Compound  Case  Theory  Remark  Stable charge state at the VBM of amorphous In2O3 [e]  Stable charge state with the Fermi level at the conduction band minimum of a-In2O3 [e]
an O vacancy with 2 Al in place of 2 Hf beside it near the interface of amorphous HfO2 on amorphous In2O3  0.0 Å into the amorphous HfO2 from interface 1  HSE06 hybrid DFT  one site in one model; shallow levels aren't counted; the defect moves or rebonds away from this site; a nearby site is lower; a lower state of another sort isn't counted  2  0.00